Q: What does r²SCAN+rVV10 give for single Sr atom on freestanding 1H-MoSe2 monolayer with two adjacent Se column vacancies (four Se atoms missing) (where it lands)?
A: The Bader charge of Sr is 1.50 e, the Hirshfeld moment of Sr is 0.16 μB, the net spin moment is 2 μB, the shortest Sr-Se distance is 2.92 Å and the shortest Sr-Mo distance is 3.18 Å.